Computed values

According to HISS, oxygen vacancy with 2 incorporated hydrogen atoms near the interface of amorphous Al2O3 on amorphous SiO2 (distance from interface 1 into the amorphous Al2O3: 0.6 Å) (remark: one site in one model; the passivant doesn't stay bonded at the defect; includes a wider rearrangement of the stack; an unsure charge correction; its depth differs with its charge; the same calculation in HSE06 missed its lab check) has a transition level above valence band of amorphous Al2O3 (+4/+2) of 2.33 eV.